The point defect $\mathrm{Ta_{Nb}}$ in NbS$_3$TeW [P3m1, trigonal] (substituted fraction x = 1/4) was studied in DFT (LDA) (remark: doubtful: it includes the strain energy of another functional's geometry), where its substitution energy equals 0.19 eV.

D0a NbNi$_3$ was studied in DFT (r2SCAN), where its D(E) averaged from about 0.4 eV below to about 0.4 eV above E$_F$ equals 0.620 states/eV per atom.

The point defect $\mathrm{N_{O}}$ (6-fold site) in HfO$_6$Sr$_2$Zr [I4/m, tetragonal] (substituted fraction x = 1/24) was studied in DFT-PBEsol, where its net spin magnetisation per cell equals 1 Bohr magnetons and its highest spin moment of any atom equals 0.509 Bohr magnetons.

a BFeNi(110) slab [Fmmm, orthorhombic] (7.1 Å slab) was studied in DFT (r2SCAN), where its total magnetic moment per atom equals 0.89 Bohr magnetons per atom.

Within DFT (LDA), half-Heusler lithium zinc arsenide is found to have a V/N of 16.2 A^3/atom.

Within DFT (LDA), the neutral point defect $\mathrm{Ga_{Al}}$ (site 3 of 4) in Al$_4$As$_4$GaSb [R3m, rhombohedral] (40-atom simulation cell, with respect to the elemental phases) (remark: doubtful: it includes the strain energy of another functional's geometry) is found to have an E$_f$ of 0.36 eV.

a fluorite-type strontium chloride(111) slab [Fm$\bar{3}$m, cubic] (4.0 Å slab) was studied in HSE06@PBE, where its ionization energy equals 8.22 eV.

Ge$_4$Mo$_2$Si$_4$TaW [Imm2, orthorhombic] was studied in PET-MAD-S 1.6 (machine-learned potential), where its heat of formation equals -0.18 eV/atom.

Within DFT-PBEsol, a C$_2$Zr$_3$(0001) slab [R$\bar{3}$c, rhombohedral] (10.7 Å slab) is found to have a workfunction of 4.38 eV.

The neutral point defect $\mathrm{V_{Sr}}$ in O$_6$SnSr$_2$Ti [I4/m, tetragonal] (30-atom simulation cell, with respect to the elemental phases) was studied in DFT-PBEsol, where its E$_f$ equals 9.08 eV.

Al$_5$As$_3$InP$_2$Sb [Cm, monoclinic] was studied in DFT (r2SCAN), where its electron effective mass equals 0.33 mₑ.

The point defect $\mathrm{Ge_{Ga}}$ in 2H-gallium(II) sulfide (-2.25% biaxial strain in the (0001) plane, 1/16 doping) was studied in PBE+D3(BJ), where its lattice parameter a equals 3.506 angstrom, its c lattice constant equals 15.61 angstrom, its mean dopant-site bond length (CN = 4) equals 2.419 angstrom and its relative change in volume per atom equals 0.041 %.